| formula | system | theory | remark | result |
|---|---|---|---|---|
| W(NtBu)2(NMe2)2 adsorbed on bare hexagonal La2O3(0001) | coverage 0.62 per nm², intact | r²SCAN+rVV10 | - | sum of the net atomic Bader charges over the adsorbate -0.12 e; change in vacuum level on adsorption -0.31 eV |
| hafnon (hafnium silicate) | hydrogen–boron complex (H_i–B_Si), charge -1, spin 1/2, about C1 symmetry, nucleus: O with 1 Si at 1.65 Å and 2 Hf at 2.08 to 2.26 Å, 2.81 Å from the atom with the most spin | PBEsol on HSE06 geometries | this charge is never the stable one | ¹⁷O isotropic hyperfine coupling constant -42.7 MHz; A_dip(¹⁷O) (A∥ = A_iso + 2A_dip) -6.49 MHz; eQV_zz/h at the ¹⁷O nucleus 2.67 MHz; net unpaired spin inside the atomic Voronoi polyhedron 0.052 electrons |